Simulation summary

According to r2SCAN+D3(BJ), C4H12Si [Pnma] (at 2 GPa) has a hole effective mass mh* harmonically averaged over directions of 1.603 mₑ.
According to r2SCAN+D3(BJ), triclinic C₆H₁₄N₂O₁₀ [#2] (remark: doubtful) has a hole effective mass mh* harmonically averaged over directions of 2.673 mₑ.
According to rVV10, monoclinic C₆H₈N₈O₈ [#12] (under 4.5 GPa pressure) has a hole effective mass mh* harmonically averaged over directions of 1.031 mₑ.
According to DFT (PBEsol), SnMn2F6 [P-31m] (remark: doubtful) has a hole effective mass mh* harmonically averaged over directions of 3.070 mₑ.
According to DFT-LDA, triclinic C₁₀H₅Cl₂NO₂ [#2] (under 1 GPa pressure) (remark: doubtful) has a hole effective mass mh* harmonically averaged over directions of 4.521 mₑ.
At the DFT (PBEsol) level, monoclinic InNbP₂O₈ [#12] (remark: doubtful: two programs disagree under PBEsol) shows a hole effective mass mh* harmonically averaged over directions of 2.409 mₑ.
At the rev-vdW-DF2 level, tetragonal AuCuBi₂O₂S₂ [#115] (remark: doubtful: the gap is so narrow that the bands may be inverted) shows a hole effective mass mh* harmonically averaged over directions of 0.445 mₑ.
According to r2SCAN meta-GGA, CdHgZn3S5 [R3m] has a hole effective mass mh* harmonically averaged over directions of 0.437 mₑ.
At the r2SCAN meta-GGA level, rhombohedral Hg₂Mg₅S₄Se₃ [#160] shows a hole effective mass mh* harmonically averaged over directions of 0.350 mₑ.
According to r2SCAN+D3(BJ), orpiment (As2S3) [P21/c] has a hole effective mass mh* harmonically averaged over directions of 1.135 mₑ.
According to mBJ, zircon-type ScPO4 [I41/amd] (+2.4% uniaxial strain along [100], other dimensions held) (remark: doubtful) has a hole effective mass mh* harmonically averaged over directions of 3.362 mₑ.
According to mBJ, hexagonal BaAl₂O₄ [#182] (remark: doubtful) has a hole effective mass mh* harmonically averaged over directions of 3.785 mₑ.